H/Si(100)-(2×1) at 1 ML coverage (one H on each dimerized Si), band of the rock of CH3 bonded to C (mixed with the rock of CH2 bonded to C and N; the highest in wavenumber of 4 such; one mode per cell) at the reacting site after the step Si-H* + Hf(NEtMe)4 → Si-Hf(NEtMe)3* + HNEtMe, cell area 1.2 nm²
functional: r²SCAN+rVV10
remark: the product may have lower forms
harmonic wavenumber: 1227 cm-1

SiO2 (amorphous, surface OH: 4.1 nm⁻²), band of the skeletal bend at N bonded to two C and Hf (mixed with the skeletal bend at Hf bonded to two N and two O; 2 modes per cell) at the reacting site after the step O-H* + O-Hf(NEtMe)3* → (O)2Hf(NEtMe)2* + HNEtMe (earlier: Hf(NEtMe)4 binds at O-H and loses NEtMe as HNEtMe), cell area 1.5 nm²
functional: PBEsol
remark: such values missed their lab check in r2SCAN+rVV10; one small patch, and a learned potential made the glass; the product may have lower forms
harmonic vibrational frequency (intensity-weighted average): 403 cm-1